## SiH2CH3* on Si-terminated C54-TiSi2(111) with 3.7 preadsorbed N(CH3)2* per nm², in-plane cell area 1.36 nm²
rev-vdW-DF2 results
shortest bond from adsorbate Si to surface Si: 2.32 Å
shortest bond from adsorbate Si to surface Ti: 2.83 Å
shortest bond from adsorbate H to surface Ti: 1.97 Å
C-H bond length within the adsorbate: 1.10 Å
C-Si bond length within the adsorbate: 1.90 Å
longest Si-H bond length within the adsorbate: 1.59 Å

## SiH3SiH2 adsorbed on the Si-terminated (110) face of Mo3Si after preadsorption of 3.7 N(CH3)2 species per nm², in-plane cell area 1.35 nm²
rev-vdW-DF2 results
remark: the layer rearranges into a higher form than its reference, and a lower one may exist; an adsorbate has partly split; the search may have missed a lower arrangement of the layer
shortest bond from adsorbate Si to surface Si: 2.30 Å
shortest bond from adsorbate Si to surface Mo: 2.49 Å
shortest bond from adsorbate H to surface Mo: 1.83 Å
longest Si-H bond length within the adsorbate: 1.68 Å
Si-Si bond length within the adsorbate: 2.71 Å